DD-PBE0 on HSE06 geometries predicts that a pair made of Al on the Zr site and W on the Hf site in ordered Hf<sub>0.5</sub>Zr<sub>0.5</sub>O<sub>2</sub> (Pc, No. 7) (polar orthorhombic phase, Hf and Zr in alternate (001) planes, charge +2, spin 1/2, about C1 symmetry, nucleus: Hf with 7 O at 2.00 to 2.31 Å, 2.28 Å from the atom with the most spin) has a ∫(ρ↑ − ρ↓) dV over the atom's Voronoi cell of -0.006 electrons.
LDA + Kubo-Greenwood on PBEsol geometries predicts that randomly placed Ti atoms on Al sites in NiAl (Pm-3m) (2.8 per 100 lattice sites, or 6% of the Al sites, atoms at rest, averaged over directions) has a ρ<sub>0</sub> of 21.0 μΩ·cm and a ratio of residual resistivity ρ<sub>0</sub> to defect content of 7.4 μΩ cm per % of sites.
transition-state theory on rev-vdW-DF2//r2SCAN+rVV10 gives the reaction SiH3CH3(g) → SiH3* + CH3* (dissociative adsorption; SiH3 goes to the Sn atom and CH3 to the Ge atom) at neighbouring atoms of two dimers in one row (bare Ge and bare Sn) on otherwise H-saturated Ge(001)(2×1) (2.56 nm² cell) (remark: r2SCAN+rVV10 missed its lab check on barriers) a log10 of the gas-surface reaction rate in s⁻¹ per free site at a reactant gas pressure of 1 Torr and 300 °C of -8.0, a log10 of the gas-surface reaction rate in s⁻¹ per free site at a reactant gas pressure of 1 Torr and 400 °C of -6.7, a log10 of the gas-surface reaction rate in s⁻¹ per free site at a reactant gas pressure of 1 Torr and 500 °C of -5.6, a log10(k/s⁻¹) from the adsorbed state at 300 °C of -0.8, a log10(k/s⁻¹) from the adsorbed state at 400 °C of 1.1 and a log10(k/s⁻¹) from the adsorbed state at 500 °C of 2.5.
RPBE on r2SCAN geometries predicts that Co solute in palladium silicide Pd<sub>2</sub>Si (P-62m, No. 189) (rich limits set by the pure elements or spontaneous vacancies, ignoring other compounds) (remark: the same calculation in r2SCAN missed its lab check; this route is in doubt) has an equilibrium E<sub>a</sub> for Pd-vacancy-assisted diffusion from the ground-state site, Pd-rich of 3.25 eV and an activation energy for Pd-vacancy-mediated diffusion at equilibrium under Si-rich conditions, referenced to the most stable site of 1.80 eV.
r²SCAN gives As substituting for Si at the metastable form of the coincidence interface of Si-terminated NiSi2(111) with N-terminated TiN(111) (one solute atom per 0.88 nm², matched at 7:12 surface cells, rotated by 10.9°, TiN strained by -2.8% and -2.8%) (remark: this method missed its lab check; an idealized interface, with no sites tried inside the TiN; the clean interface may be only metastable; the fracture surfaces are metastable; the conductor would break within itself first) a solute-induced change in the work of separation per solute atom in the Rice-Wang model, solute on the NiSi<sub>2</sub> side after fracture (negative = embrittling) of -1.59 eV and a segregation-induced change in W<sub>sep</sub> per unit area (solute staying on the NiSi<sub>2</sub> fracture surface) of -0.29 J m-2.
r²SCAN gives I migration by the interstitial mechanism in RuSi (Pm-3m) (at rest I takes a site of Si and pushes that atom out, at the highest saddle for diffusion in three dimensions, I next to 6 Si and 6 Ru, host Si displaced off the lattice sites) a shortest iodine-silicon distance of 2.44 Å, a shortest iodine-ruthenium distance of 2.44 Å and an I–vacancy distance (vacancy on the nearest ideal Si site) of 0.48 Å.
B3LYP-D4/C-PCM with no outer waters predicts that the aqueous species TiF<sub>3</sub>(OH)<sub>2</sub>²⁻ (trigonal bipyramidal, doublet) has a largest harmonic wavenumber of 3789 cm-1.
RPBE//r2SCAN+rVV10 gives the reaction Al* + 3 F* + 3 Htfac(g) → Al vacancy + Al(tfac)3(g) + 3 HF(g) (tfac = trifluoroacetylacetonate) at a top Al atom (originally bonded to 5 F) on five-coordinate site of α-AlF<sub>3</sub>(01-12) (1.92 nm² cell) (remark: r2SCAN+rVV10 missed its lab check on which materials etch) a ΔE<sub>overall</sub> per atom removed of 2.99 eV.